DFT results

formula & space group & functional & formation energy from the elements [eV per atom] \\
\hline
CrNa$_{2}$O$_{3}$ & Cc, no. 9 & r²SCAN & -2.02 \\
AlGaGeRu$_{2}$ & I4mm, no. 107 & r²SCAN & -0.48 \\
C$_{14}$LiS$_{8}$Ta$_{4}$ & P3, no. 143 & r²SCAN+rVV10 & -0.60 \\
Co$_{5}$Ir$_{13}$Mn$_{2}$ & R3m, no. 160 & r²SCAN & -0.04 \\